amorphous Si$_{21.7}$Al$_{12.2}$Li$_{2.9}$O$_{63.2}$ by r2SCAN+rVV10 (remark: a learned potential made the glass; the cells have voids) -> harmonic phonon specific heat at 100 K 0.268 J/(g K), harmonic phonon specific heat at 150 K 0.432 J/(g K), harmonic phonon specific heat at 200 K 0.570 J/(g K), harmonic phonon specific heat at 250 K 0.684 J/(g K), harmonic phonon specific heat at room temperature 0.779 J/(g K), harmonic phonon specific heat at 400 K 0.920 J/(g K)
amorphous Si–Ca–O–N (29.9 at.% Si, 7.9 at.% Ca, 51 at.% O and 11.2 at.% N) by r2SCAN+rVV10 (remark: a learned potential made the glass) -> harmonic phonon specific heat at 500 K 0.936 J/(g K), harmonic phonon specific heat at 600 K 0.994 J/(g K)
amorphous Sn$_{23}$In$_{9.9}$Ga$_{2.5}$O$_{64.6}$ by r2SCAN+rVV10 (remark: a learned potential made the glass) -> harmonic phonon specific heat at 500 K 0.440 J/(g K), harmonic phonon specific heat at 600 K 0.454 J/(g K)
amorphous Zn$_{27.4}$Sn$_{13.3}$Ga$_{2.1}$O$_{57.2}$ by r2SCAN+rVV10 (remark: a learned potential made the glass) -> harmonic phonon specific heat at 500 K 0.510 J/(g K), harmonic phonon specific heat at 600 K 0.525 J/(g K)
amorphous Si$_{23.1}$Zn$_{15.4}$O$_{61.5}$ by r2SCAN+rVV10 (remark: a learned potential made the glass) -> harmonic phonon specific heat at 100 K 0.257 J/(g K), harmonic phonon specific heat at 150 K 0.378 J/(g K), harmonic phonon specific heat at 200 K 0.476 J/(g K), harmonic phonon specific heat at 250 K 0.555 J/(g K), harmonic phonon specific heat at room temperature 0.619 J/(g K), harmonic phonon specific heat at 400 K 0.714 J/(g K)
amorphous GaSe (atomic ratio Ga:Se = 19:81) by r2SCAN+rVV10 (remark: a learned potential made the glass) -> harmonic phonon specific heat at 100 K 0.227 J/(g K), harmonic phonon specific heat at 150 K 0.269 J/(g K), harmonic phonon specific heat at 200 K 0.290 J/(g K), harmonic phonon specific heat at 250 K 0.301 J/(g K), harmonic phonon specific heat at room temperature 0.307 J/(g K), harmonic phonon specific heat at 400 K 0.314 J/(g K)
amorphous Hf$_{18}$Si$_{9}$Zr$_{6.3}$O$_{66.7}$ by r2SCAN+rVV10 (remark: a learned potential made the glass) -> harmonic phonon specific heat at 500 K 0.421 J/(g K), harmonic phonon specific heat at 600 K 0.439 J/(g K)
amorphous C46H32Si22 at 2.333 g/cm³ by r2SCAN+rVV10 (remark: a learned potential made the glass) -> harmonic phonon specific heat at 100 K 0.169 J/(g K), harmonic phonon specific heat at 150 K 0.340 J/(g K), harmonic phonon specific heat at 200 K 0.517 J/(g K), harmonic phonon specific heat at 250 K 0.689 J/(g K), harmonic phonon specific heat at room temperature 0.846 J/(g K), harmonic phonon specific heat at 400 K 1.10 J/(g K)
amorphous Ag19Se81 by r2SCAN+rVV10 (remark: a learned potential made the glass) -> harmonic phonon specific heat at 500 K 0.291 J/(g K), harmonic phonon specific heat at 600 K 0.293 J/(g K)
amorphous Zr$_{25.7}$Ti$_{7.7}$O$_{66.7}$ by r2SCAN+rVV10 (remark: a learned potential made the glass) -> harmonic phonon specific heat at 100 K 0.181 J/(g K), harmonic phonon specific heat at 150 K 0.294 J/(g K), harmonic phonon specific heat at 200 K 0.382 J/(g K), harmonic phonon specific heat at 250 K 0.447 J/(g K), harmonic phonon specific heat at room temperature 0.495 J/(g K), harmonic phonon specific heat at 400 K 0.555 J/(g K)
amorphous GeTeSe (atomic ratio Ge:Te:Se = 40:42:18) by r2SCAN+rVV10 (remark: a learned potential made the glass) -> harmonic phonon specific heat at 500 K 0.254 J/(g K), harmonic phonon specific heat at 600 K 0.255 J/(g K)
amorphous Sn$_{16.1}$In$_{14.2}$Zn$_{8.1}$O$_{61.6}$ by r2SCAN+rVV10 (remark: a learned potential made the glass) -> harmonic phonon specific heat at 500 K 0.445 J/(g K), harmonic phonon specific heat at 600 K 0.459 J/(g K)